Calculated properties

Crystal & Symmetry & Functional & Result & experimental value \\
\hline
triclinic Zn$_{2}$Nb$_{2}$Se$_{5}$ & P1 & r²SCAN+rVV10 & maximum local magnetic moment 0.61 Bohr magnetons; μ_0M_s 0.00 T; magnitude of the spin polarisation P at the Fermi energy 2 %; energy change from FM to the most stable non-FM ordering -117 meV per magnetic atom & - \\
NbVS3 & P321 & r²SCAN+rVV10 & maximum local magnetic moment 1.77 Bohr magnetons; μ_0M_s 0.00 T; energy change from FM to the most stable non-FM ordering -24 meV per magnetic atom & - \\
tetragonal Cr$_{2}$CoGa & P4$_{2}$/mmc & r2SCAN & maximum local magnetic moment 2.73 Bohr magnetons; μ_0M_s 0.29 T; magnitude of the spin polarisation P at the Fermi energy 7 %; energy change from FM to the most stable non-FM ordering -219 meV per magnetic atom & Cr2CoGa (phase not stated): saturation magnetisation = 0.0528 T (possibly incomplete atomic order) \\
tetragonal Co$_{14}$Ni & P4$_{2}$/mnm & r2SCAN & maximum local magnetic moment 2.04 Bohr magnetons; μ_0M_s 1.91 T; magnitude of the spin polarisation P at the Fermi energy 77 %; energy change from FM to the most stable non-FM ordering 126 meV per magnetic atom & - \\
tetragonal TaMn$_{2}$Fe$_{6}$ & I4$_{1}$/amd & r2SCAN & maximum local magnetic moment 3.54 Bohr magnetons; μ_0M_s 1.97 T; magnitude of the spin polarisation P at the Fermi energy 54 %; energy change from FM to the most stable non-FM ordering 68 meV per magnetic atom & - \\
tetragonal BaFe$_{2}$Ge$_{2}$ & I4/mmm & r2SCAN & maximum local magnetic moment 2.77 Bohr magnetons; μ_0M_s 0.00 T; magnitude of the spin polarisation P at the Fermi energy 0.00 %; energy change from FM to the most stable non-FM ordering -97 meV per magnetic atom & - \\
orthorhombic CdCr$_{3}$S$_{4}$ & Pmn2$_{1}$ & r2SCAN & maximum local magnetic moment 3.31 Bohr magnetons; μ_0M_s 0.00 T; energy change from FM to the most stable non-FM ordering -3 meV per magnetic atom & - \\
monoclinic Cu$_{2}$Co$_{3}$O$_{4}$ & Pc & r²SCAN+U & maximum local magnetic moment 2.45 Bohr magnetons; μ_0M_s 0.00 T; energy change from FM to the most stable non-FM ordering -80 meV per magnetic atom & - \\
monoclinic Co$_{6}$B & P2/c & r2SCAN & maximum local magnetic moment 2.01 Bohr magnetons; μ_0M_s 1.69 T; magnitude of the spin polarisation P at the Fermi energy 57 %; energy change from FM to the most stable non-FM ordering 6 meV per magnetic atom & - \\
monoclinic MoMnSb$_{2}$ & P2$_{1}$/m & r²SCAN+rVV10 & maximum local magnetic moment 3.86 Bohr magnetons; μ_0M_s 0.00 T; magnitude of the spin polarisation P at the Fermi energy 0.00 %; energy change from FM to the most stable non-FM ordering -77 meV per magnetic atom & - \\
tetragonal LuMn$_{2}$Al$_{4}$ & I4/mmm & r2SCAN & maximum local magnetic moment 3.09 Bohr magnetons; μ_0M_s 0.00 T; magnitude of the spin polarisation P at the Fermi energy 0.00 %; energy change from FM to the most stable non-FM ordering -42 meV per magnetic atom & - \\
orthorhombic Zn$_{3}$Mn$_{5}$O$_{8}$ & Pmc2$_{1}$ & r²SCAN+U & maximum local magnetic moment 4.02 Bohr magnetons; μ_0M_s 0.00 T; energy change from FM to the most stable non-FM ordering -105 meV per magnetic atom & - \\